First-principles data

We ran DFT-r2SCAN on an O atom (bonded to 2 In and 2 Ga; 3.42 Å from the defect) at interstitial H (charge -1; as a hydroxyl; nearest metals In at 2.4 Å, In at 2.5 Å, In at 2.5 Å, In at 2.9 Å and Ga at 3.2 Å) in amorphous In-Ga oxide (In:Ga = 2:1) (remark: such values missed their lab check; a learned potential made the glass; it may ionize in a larger cell; metals trap two of the electrons, and in HSE06 such forms are almost never as stable as charge +1; includes a lasting rearrangement of the glass) and found that its quadrupole coupling C_Q of ¹⁷O is -2.17 MHz and its field-gradient asymmetry η is 0.21.
We ran LAK on r²SCAN geometries on an O atom (bonded to 2 Ga and 1 Zn; 3.02 Å from the defect) (the lower in coupling of 2 such) at an O vacancy holding two H (charge 0; as two H on metals; the missing O was bonded to 2 Ga and 1 Zn; nearest metals Ga at 1.8 Å, Ga at 2.1 Å, Zn at 2.1 Å, Ga at 3.5 Å and Zn at 3.7 Å) in amorphous gallium zinc oxide with an atomic Ga:Zn ratio of 1:1 (remark: such values missed their lab check; a learned potential made the glass) and found that its quadrupole coupling C_Q of ¹⁷O is 4.11 MHz.
When an O atom (bonded to 3 Ga; 3.01 Å from the defect) at an O vacancy (charge 0; the missing O was bonded to 3 Ga; nearest metals Ga at 1.5 Å, Ga at 1.7 Å, Ga at 2.4 Å, Ga at 3.1 Å and Ga at 3.4 Å) in amorphous gallium zinc oxide with an atomic Ga:Zn ratio of 5:1 is calculated with HSE06 on r²SCAN geometries (remark: such values missed their lab check; a learned potential made the glass), the quadrupole coupling C_Q of ¹⁷O is 5.60 MHz.
We ran LAK on r²SCAN geometries on an O atom (bonded to 1 In, 1 Ga and 1 Zn; 2.81 Å from the defect) at an O vacancy (charge 0; the missing O was bonded to 2 In and 2 Zn; nearest metals Zn at 1.4 Å, In at 1.8 Å, Zn at 2.3 Å, In at 3.1 Å and Zn at 3.2 Å) in amorphous indium gallium zinc oxide with an atomic ratio of In:Ga:Zn = 1:3:2 (remark: such values missed their lab check; a learned potential made the glass; the sign means little, as η is near 1) and found that its quadrupole coupling C_Q of ¹⁷O is 4.43 MHz.
When an O atom (bonded to 1 Ga and 2 Zn; 3.13 Å from the defect) at interstitial H (charge -1; as a hydroxyl; nearest metals Zn at 2.4 Å, Ga at 2.4 Å, Ga at 2.4 Å, Zn at 2.5 Å and Ga at 2.6 Å) in amorphous gallium zinc oxide with an atomic Ga:Zn ratio of 2:1 is calculated with LAK on r²SCAN geometries (remark: such values missed their lab check; a learned potential made the glass; metals trap two of the electrons; includes a lasting rearrangement of the glass), the quadrupole coupling C_Q of ¹⁷O is 3.15 MHz.
When an O atom (bonded to 1 In, 1 Ga and 1 Zn; 3.27 Å from the defect) at interstitial H (charge -1; as a hydroxyl; nearest metals In at 2.7 Å, In at 2.7 Å, In at 2.7 Å, In at 2.8 Å and Ga at 3.1 Å) in amorphous indium gallium zinc oxide with an atomic ratio of In:Ga:Zn = 3:1:1 is calculated with LAK on r²SCAN geometries (remark: such values missed their lab check; a learned potential made the glass; metals trap two of the electrons, and in HSE06 such forms are almost never as stable as charge +1; includes a lasting rearrangement of the glass), the quadrupole coupling C_Q of ¹⁷O is 4.95 MHz.
We ran LAK on r²SCAN geometries on an O atom (bonded to 3 In and 1 Ga; 2.78 Å from the defect) at an O vacancy (charge 0; the missing O was bonded to 2 In, 1 Ga and 1 Zn; nearest metals In at 2.3 Å, In at 2.4 Å, Zn at 2.5 Å, Ga at 3.0 Å and Zn at 3.2 Å) in amorphous indium gallium zinc oxide with an atomic ratio of In:Ga:Zn = 2:1:3 (remark: such values missed their lab check; a learned potential made the glass) and found that its quadrupole coupling C_Q of ¹⁷O is 3.68 MHz.
We ran LAK on r²SCAN geometries on an O atom (bonded to 1 In and 2 Ga; to 2 In and 1 Ga without the defect; 1.54 Å from the defect) at an O vacancy (charge +2; the missing O was bonded to 3 Ga; nearest metals Ga at 2.1 Å, Ga at 2.4 Å, Ga at 2.5 Å, In at 3.2 Å and Ga at 3.3 Å) in amorphous indium gallium oxide with an atomic In:Ga ratio of 1:2 (remark: such values missed their lab check; a learned potential made the glass) and found that its quadrupole coupling C_Q of ¹⁷O is 4.74 MHz.
When an O atom (bonded to 2 In and 1 Ga; 1.54 Å from the defect) at interstitial H (charge -1; as a hydroxyl; nearest metals Ga at 2.4 Å, Ga at 2.6 Å, Ga at 2.6 Å, In at 2.7 Å and In at 3.4 Å) in amorphous indium gallium oxide with an atomic In:Ga ratio of 1:1 is calculated with LAK on r²SCAN geometries (remark: such values missed their lab check; a learned potential made the glass; metals trap two of the electrons, and in HSE06 such forms are almost never as stable as charge +1), the quadrupole coupling C_Q of ¹⁷O is 3.15 MHz.
When an O atom (neighbours Ga at 1.92 Å (which has 3 O), In at 2.10 Å (6 O), In at 2.12 Å (6 O); 3.14 Å from the defect) at an O vacancy with one H 3.3 Å away (charge -1; as H on metal; the missing O was bonded to 2 Ga and 1 Zn; the metals nearest to the vacant site are Ga at 1.6 Å, In at 2.0 Å, Ga at 2.2 Å, Zn at 3.3 Å and In at 3.7 Å) in amorphous indium gallium zinc oxide with an atomic ratio of In:Ga:Zn = 10:1:1 is calculated with LAK on r²SCAN geometries (remark: such values missed their lab check; a learned potential made the glass; it may ionize in a larger cell; metals trap two of the electrons, and in HSE06 such forms are almost never as stable as charge +1; includes a lasting rearrangement of the glass), the quadrupole coupling C_Q of ¹⁷O is 2.71 MHz and the field-gradient asymmetry η is 0.74.
We ran HSE06 on r²SCAN geometries on an O atom (bonded to 1 In and 2 Ga; 2.89 Å from the defect) at an O vacancy holding two H (charge +2; as one H on metal and a hydroxyl; the missing O was bonded to 1 In, 1 Ga and 1 Zn; nearest metals Ga at 2.0 Å, In at 2.2 Å, Zn at 2.2 Å, Ga at 3.2 Å and Ga at 3.8 Å) in amorphous indium gallium zinc oxide with an atomic ratio of In:Ga:Zn = 1:4:1 (remark: such values missed their lab check; a learned potential made the glass) and found that its quadrupole coupling C_Q of ¹⁷O is 4.33 MHz.
We ran HSE06 on r²SCAN geometries on an O atom (bonded to 3 In and 1 Ga; to 2 In and 1 Ga without the defect; 3.55 Å from the defect) at interstitial H (charge -1; as a hydroxyl; nearest metals Ga at 2.3 Å, In at 2.8 Å, In at 2.8 Å, In at 2.9 Å and Ga at 2.9 Å) in amorphous In-Ga-Zn oxide (In:Ga:Zn = 2:3:1) (remark: such values missed their lab check; a learned potential made the glass; metals trap two of the electrons, and in HSE06 such forms are almost never as stable as charge +1; includes a lasting rearrangement of the glass) and found that its quadrupole coupling C_Q of ¹⁷O is 2.02 MHz.
When an O atom (bonded to 1 In and 3 Zn at 1.95 to 2.28 Å) in amorphous indium zinc oxide with an atomic In:Zn ratio of 1:2 (sample 3, generated by quenching, no defect introduced) is calculated with DFT-r2SCAN (remark: such values missed their lab check; a learned potential made the glass), the quadrupole coupling C_Q of ¹⁷O is 3.51 MHz and the field-gradient asymmetry η is 0.51.
When an O atom (bonded to 1 In and 3 Zn; 3.06 Å from the defect) at an O vacancy holding two H (charge +2; as one H on metal and a hydroxyl; the missing O was bonded to 1 In and 2 Zn; nearest metals Zn at 1.7 Å, In at 2.1 Å, Zn at 2.5 Å, In at 3.4 Å and In at 3.5 Å) in amorphous In-Zn oxide (In:Zn = 2:1) is calculated with DFT-r2SCAN (remark: such values missed their lab check; a learned potential made the glass), the quadrupole coupling C_Q of ¹⁷O is -1.53 MHz and the field-gradient asymmetry η is 0.75.
We ran DFT-r2SCAN on an O atom (bonded to 2 In and 1 Ga; 3.29 Å from the defect) at an O vacancy holding one H (charge -1; as H on metal; the missing O was bonded to 1 In and 3 Zn; nearest metals Zn at 1.7 Å, Zn at 1.9 Å, Zn at 2.0 Å, In at 2.4 Å and Zn at 3.6 Å) in amorphous In-Ga-Zn oxide (In:Ga:Zn = 1:1:4) (remark: such values missed their lab check; a learned potential made the glass; it may ionize in a larger cell; metals trap two of the electrons, and in HSE06 such forms are almost never as stable as charge +1; includes a lasting rearrangement of the glass) and found that its quadrupole coupling C_Q of ¹⁷O is 3.85 MHz and its field-gradient asymmetry η is 0.87.
When an O atom (bonded to 2 In and 1 Ga; 2.73 Å from the defect) at an O vacancy (charge +2; the missing O was bonded to 4 In; nearest metals In at 2.0 Å, In at 2.3 Å, In at 2.5 Å, In at 2.6 Å and In at 3.1 Å) in amorphous In-Ga-Zn oxide (In:Ga:Zn = 4:1:1) is calculated with LAK on r²SCAN geometries (remark: such values missed their lab check; a learned potential made the glass; includes a lasting rearrangement of the glass), the quadrupole coupling C_Q of ¹⁷O is 2.71 MHz.
When an O atom (bonded to 1 In and 3 Zn; to 1 In and 4 Zn without the defect; 2.14 Å from the defect) at an O vacancy (charge +2; the missing O was bonded to 4 Zn; nearest metals Zn at 1.9 Å, Zn at 2.0 Å, Zn at 2.1 Å, Zn at 2.9 Å and Zn at 3.3 Å) in amorphous indium zinc oxide with an atomic In:Zn ratio of 1:5 is calculated with HSE06 on r²SCAN geometries (remark: such values missed their lab check; a learned potential made the glass; the sign means little, as η is near 1), the quadrupole coupling C_Q of ¹⁷O is 3.04 MHz.
When an O atom (bonded to 1 In, 1 Ga and 1 Zn; to 2 In, 1 Ga and 1 Zn without the defect; 3.48 Å from the defect) at interstitial H (charge -1; as a hydroxyl; nearest metals Ga at 2.4 Å, Ga at 2.5 Å, In at 2.6 Å, In at 2.9 Å and Ga at 3.3 Å) in amorphous indium gallium zinc oxide with an atomic ratio of In:Ga:Zn = 3:2:1 is calculated with LAK on r²SCAN geometries (remark: such values missed their lab check; a learned potential made the glass; metals trap two of the electrons, and in HSE06 such forms are almost never as stable as charge +1), the quadrupole coupling C_Q of ¹⁷O is 3.62 MHz.
When an O atom (bonded to 3 Zn; to 1 In and 3 Zn without the defect; 2.26 Å from the defect) at an O vacancy (charge +2; the missing O was bonded to 1 In and 2 Zn; nearest metals Zn at 2.0 Å, In at 2.1 Å, Zn at 2.4 Å, Zn at 3.4 Å and Zn at 3.4 Å) in amorphous indium zinc oxide with an atomic In:Zn ratio of 1:1 is calculated with DFT-r2SCAN (remark: such values missed their lab check; a learned potential made the glass; includes a lasting rearrangement of the glass), the quadrupole coupling C_Q of ¹⁷O is 3.06 MHz and the field-gradient asymmetry η is 0.36.
When an O atom (bonded to 2 In and 2 Zn; 3.28 Å from the defect) at an O vacancy (charge +2; the missing O was bonded to 1 In, 1 Ga and 1 Zn; nearest metals Ga at 1.8 Å, Zn at 2.1 Å, In at 2.4 Å, Zn at 3.3 Å and In at 3.4 Å) in amorphous In-Ga-Zn oxide (In:Ga:Zn = 5:1:3) is calculated with DFT-r2SCAN (remark: such values missed their lab check; a learned potential made the glass), the quadrupole coupling C_Q of ¹⁷O is 3.35 MHz and the field-gradient asymmetry η is 0.29.
We ran HSE06 on r²SCAN geometries on an O atom (bonded to 3 In and 1 Zn; 3.72 Å from the defect) at an O vacancy holding one H (charge +1; as H on metal; the missing O was bonded to 3 In and 1 Zn; nearest metals In at 1.8 Å, Zn at 2.0 Å, In at 2.2 Å, Ga at 3.5 Å and Zn at 3.7 Å) in amorphous In-Ga-Zn oxide (In:Ga:Zn = 2:1:2) (remark: such values missed their lab check; a learned potential made the glass; includes a lasting rearrangement of the glass; the sign means little, as η is near 1) and found that its quadrupole coupling C_Q of ¹⁷O is -1.70 MHz.
We ran HSE06 on r²SCAN geometries on an O atom (bonded to 5 Zn at 2.01 to 2.13 Å) in amorphous gallium zinc oxide with an atomic Ga:Zn ratio of 1:5 (sample 3, generated by quenching, no defect introduced) (remark: such values missed their lab check; a learned potential made the glass) and found that its quadrupole coupling C_Q of ¹⁷O is 2.60 MHz.
We ran HSE06 on r²SCAN geometries on an O atom (bonded to 3 Ga and 1 Zn; to 2 Ga and 1 Zn without the defect; 3.84 Å from the defect) at interstitial H (charge +1; as a hydroxyl; nearest metals Ga at 2.5 Å, Ga at 2.5 Å, Zn at 2.9 Å, In at 3.0 Å and In at 4.0 Å) in amorphous In-Ga-Zn oxide (In:Ga:Zn = 1:2:1) (remark: such values missed their lab check; a learned potential made the glass; includes a lasting rearrangement of the glass) and found that its quadrupole coupling C_Q of ¹⁷O is 5.63 MHz.
We ran DFT-r2SCAN on an O atom (bonded to 1 In and 2 Ga; 3.30 Å from the defect) at interstitial H (charge -1; as a hydroxyl; nearest metals Ga at 2.6 Å, Ga at 2.6 Å, Ga at 2.8 Å, Ga at 2.8 Å and In at 3.0 Å) in amorphous In-Ga oxide (In:Ga = 1:5) (remark: such values missed their lab check; a learned potential made the glass; the structure isn't a minimum in HSE06; metals trap two of the electrons, and in HSE06 such forms are almost never as stable as charge +1; includes a lasting rearrangement of the glass) and found that its quadrupole coupling C_Q of ¹⁷O is 6.32 MHz and its field-gradient asymmetry η is 0.27.